DFT results

When the reaction Ru(chd)(CO)3 → Ru(chd)(CO)2* + CO (Ru(chd)(CO)3 = tricarbonyl(1,3-cyclohexadiene)ruthenium) at a full inhibitor layer of acetic acid (bound by AcOH + OH* → C2H3O2* + H2O; 3.4 per nm²), less one molecule per cell, on amorphous SiO₂ with 4.1×10¹⁴ OH/cm² (1.45 nm² supercell) is calculated with r²SCAN+rVV10 (remark: not checked against measurements; one patch of a glass that a learned potential made; the slab has a lower form), the TS energy relative to separated reactants is 0.95 eV, the activation energy Ea referenced to the adsorbed state is 1.65 eV, the ETS(inhibited) − ETS(uninhibited), each at its best site is 0.07 eV, the energy of the adsorbed products relative to the separated reactants is 0.75 eV and the reaction energy from the separated reactants to the separated products is 0.92 eV.

We ran HSE06-D3(BJ)//r²SCAN+rVV10 on the reaction [C5H7O2]* + Mo(CO)6 → [C5H7O2]Mo(CO)5* + CO at a full inhibitor layer of acetylacetone (enol) (bound by Hacac + NH2* → C5H7O2* + NH3; 3.4 per nm²) on amorphous Si3N4 with 4.3 NH2 and 4.3 NH per nm² (1.16 nm² cell) (remark: not checked against measurements; its edge-sharing tetrahedra may be unusually reactive; one patch of a glass that a learned potential made; the slab has a lower form) and found that its TS energy relative to separated reactants is 0.68 eV, its activation energy Ea referenced to the adsorbed state is 1.19 eV, its energy of the adsorbed products relative to the separated reactants is 0.34 eV and its reaction energy from the separated reactants to the separated products is 0.27 eV.

We ran rev-vdW-DF2//r²SCAN+rVV10 on the reaction Hf(NMe2)4 → C8H23HfN4* + H* (by C-H scission; Hf(NMe2)4 = tetrakis(dimethylamido)hafnium) at a full inhibitor layer of (dimethylamino)trimethylsilane (bound by SiMe3(NMe2) → SiC5H14N* + ½ H2; 1.9 per nm²), less one molecule per cell, on Ru(0001) (clean surface) (1.57 nm² supercell) (remark: not checked against measurements; an unconfirmed saddle; the inhibitors move aside, over an unknown barrier) and found that its TS energy relative to separated reactants is -1.82 eV and its ETS(inhibited) − ETS(uninhibited), each at its best site is 1.01 eV.

We ran HSE06-D3(BJ)//r²SCAN+rVV10 on the reaction O-H* + GeCl4 → O-GeCl3* + HCl on amorphous Al₂O₃ with 7.2×10¹⁴ OH/cm² (1.11 nm² supercell) (remark: r2SCAN+rVV10 missed its lab check on barriers; one patch of a glass that a learned potential made; the slab has a lower form) and found that its TS energy relative to separated reactants is -0.69 eV.